DFT results

Task: estimate the HSE06 result for a vacancy of In next to a vacancy of O in InGaZnO4 (P2/m) (Ga and Zn ordered in rows, charge 0, spin 1/2, on the In site with 6 O at a mean 2.19 Å and the O site with 3 In and 1 Zn at a mean 2.12 Å, about Cs symmetry, nucleus: Ga with 5 O at 1.86 to 2.22 Å, 4.61 Å from the atom with the most spin, mean of 2 alike) (remark: the isotropic part lacks core polarization).
Answer: smallest-magnitude principal value of the ⁶⁹Ga hyperfine tensor -2.23 MHz, intermediate-magnitude principal value of the ⁶⁹Ga hyperfine tensor -2.96 MHz and ⁶⁹Ga A-tensor eigenvalue of largest magnitude -3.05 MHz